First-principles data

SnSiGe<sub>4</sub>N<sub>8</sub> [#12] / DFT (PBEsol) / CBM effective mass 0.22 mₑ